| Formula | Symmetry | Functional | Volume per atom [Å3/atom] |
|---|---|---|---|
| InB5Sb6 | P3m1 | r2SCAN | 21.0 |